We ran r2SCAN meta-GGA on hexagonal RbHf$_2$Zr$_2$N$_5$ (P6$_3$/mmc) and found that its modulus of rigidity (G) is 97 GPa and its Young's modulus is 245 GPa.
When Fe2Mo3O12 (Pbcn) is calculated with HSE06 hybrid DFT, the calculated direct gap E$_g$^dir is 3.92 eV.